{"formula": "ZrTiPd2Cu2Al2", "sg": "P-4m2", "case": "vanadium atom occupying a Ti lattice site, 1 in 4", "xc": "DFT (r2SCAN)", "near-Fermi-level density of states (DOS, window half-width ≈ 0.4 eV) [states/eV per atom]": 0.400}
{"formula": "Cu6ZnGa", "sg": "P-6m2", "case": "Si atom occupying a Ga lattice site, 1 in 6", "xc": "hybrid DFT (HSE06)", "near-Fermi-level density of states (DOS, window half-width ≈ 0.4 eV) [states/eV per atom]": 0.237}